Computed values

Within PET-OMAD-S (machine-learned potential), BaPb2Zr3O9 (Amm2) ([100] axis strained uniaxially by +1%) is found to have an energy relative to the unstrained cell of 0.997 meV/atom and a uniaxial stress, positive in tension of 2.160 GPa. Within SevenNet-0 (machine-learned potential), HgZnSe2 (P3m1) (-0.8% biaxial strain in the (0001) plane) is found to have an energy relative to the unstrained cell of 0.842 meV/atom and a mean in-plane stress, positive in tension of -0.626 GPa.